Calculated properties

CsH5P2O6 (C2/c)
functional: r2SCAN meta-GGA
Cs 5p electron count per atom (filled states): 6.0
DOS-weighted average of E − E_VBM over occupied Cs 5p states: -5.28 eV
H 1s electron count per atom (filled states): 0.7
DOS-weighted average of E − E_VBM over occupied H 1s states: -4.73 eV
P 3p electron count per atom (filled states): 1.5
DOS-weighted average of E − E_VBM over occupied P 3p states: -4.87 eV

Y₅Cu₂In (I4/mcm, No. 140)
functional: r2SCAN meta-GGA
In 5p electron count per atom (filled states): 2.7
normalized first moment of the occupied In 5p projected density of states about E_F: -1.53 eV

Mn14FeCo (P4/mmm)
functional: r2SCAN meta-GGA
Mn 3d electron count per atom (filled states): 5.6
normalized first moment of the occupied Mn 3d projected density of states about E_F: -3.24 eV
Fe 3d electron count per atom (filled states): 6.8
normalized first moment of the occupied Fe 3d projected density of states about E_F: -2.40 eV
Co 3d electron count per atom (filled states): 7.9
normalized first moment of the occupied Co 3d projected density of states about E_F: -2.12 eV

ZrSiSb (P4/nmm)
functional: r2SCAN meta-GGA
Sb 5p electron count per atom (filled states): 3.4
normalized first moment of the occupied Sb 5p projected density of states about E_F: -2.77 eV

CaMg₃Cu (Cmmm, No. 65)
functional: r2SCAN meta-GGA
Cu 3d electron count per atom (filled states): 9.9
normalized first moment of the occupied Cu 3d projected density of states about E_F: -3.16 eV

Ni₂PtSn₆ (P3̄1m, No. 162)
functional: r2SCAN meta-GGA
Sn 5p electron count per atom (filled states): 2.5
normalized first moment of the occupied Sn 5p projected density of states about E_F: -2.99 eV

Ni₃Zn (Pmmn, No. 59)
functional: r2SCAN meta-GGA
Ni 3d electron count per atom (filled states): 8.9
normalized first moment of the occupied Ni 3d projected density of states about E_F: -2.03 eV
Zn 3d electron count per atom (filled states): 10
normalized first moment of the occupied Zn 3d projected density of states about E_F: -7.36 eV

Rb₂HgZn₃F₁₂ (P2₁/m, No. 11)
functional: r2SCAN meta-GGA
F 2p electron count per atom (filled states): 5.7
normalized first moment of the occupied F 2p projected density of states about E_F: -2.54 eV

AgOCN (P2₁/m, No. 11)
functional: r²SCAN+rVV10
N 2p electron count per atom (filled states): 4.0
DOS-weighted average of E − E_VBM over occupied N 2p states: -4.22 eV

Ti₂CrGe₂ (P4/mbm, No. 127)
functional: r2SCAN meta-GGA
Ti 3d electron count per atom (filled states): 3.0
normalized first moment of the occupied Ti 3d projected density of states about E_F: -1.81 eV
Cr 3d electron count per atom (filled states): 5.1
normalized first moment of the occupied Cr 3d projected density of states about E_F: -1.85 eV
Ge 4s electron count per atom (filled states): 1.3
normalized first moment of the occupied Ge 4s projected density of states about E_F: -9.53 eV

C13H10N4O (P-1)
functional: r²SCAN+rVV10
C 2p electron count per atom (filled states): 2.7
DOS-weighted average of E − E_VBM over occupied C 2p states: -5.01 eV
H 1s electron count per atom (filled states): 0.7
DOS-weighted average of E − E_VBM over occupied H 1s states: -5.35 eV
O 2p electron count per atom (filled states): 4.6
DOS-weighted average of E − E_VBM over occupied O 2p states: -2.85 eV

In₂Ga₄Sn (Cmmm, No. 65)
functional: r2SCAN meta-GGA
In 5s electron count per atom (filled states): 1.2
normalized first moment of the occupied In 5s projected density of states about E_F: -4.68 eV
In 5p electron count per atom (filled states): 1.7
normalized first moment of the occupied In 5p projected density of states about E_F: -3.62 eV
Ga 4s electron count per atom (filled states): 1.3
normalized first moment of the occupied Ga 4s projected density of states about E_F: -5.23 eV

Yb₂Pd₂In (P4/mbm, No. 127)
functional: r2SCAN meta-GGA
Yb 5d electron count per atom (filled states): 1.7
normalized first moment of the occupied Yb 5d projected density of states about E_F: -2.79 eV
Yb 4f electron count per atom (filled states): 13.7
normalized first moment of the occupied Yb 4f projected density of states about E_F: -0.28 eV
Pd 4d electron count per atom (filled states): 9.3
normalized first moment of the occupied Pd 4d projected density of states about E_F: -3.20 eV

Fe₂VTe₄ (C2/m, No. 12)
functional: r2SCAN meta-GGA
Fe 3d electron count per atom (filled states): 6.6
normalized first moment of the occupied Fe 3d projected density of states about E_F: -3.49 eV
V 3d electron count per atom (filled states): 3.9
normalized first moment of the occupied V 3d projected density of states about E_F: -1.61 eV
Te 5s electron count per atom (filled states): 1.9
normalized first moment of the occupied Te 5s projected density of states about E_F: -11.63 eV

Sc₅Zn₂Sn (I4/mcm, No. 140)
functional: r2SCAN meta-GGA
Sn 5p electron count per atom (filled states): 3.6
normalized first moment of the occupied Sn 5p projected density of states about E_F: -2.33 eV

ZrPd₆Ag (P4/mmm, No. 123)
functional: r2SCAN meta-GGA
Zr 4d electron count per atom (filled states): 2.7
normalized first moment of the occupied Zr 4d projected density of states about E_F: -3.00 eV
Pd 4d electron count per atom (filled states): 9.3
normalized first moment of the occupied Pd 4d projected density of states about E_F: -2.58 eV
Ag 4d electron count per atom (filled states): 9.8
normalized first moment of the occupied Ag 4d projected density of states about E_F: -4.29 eV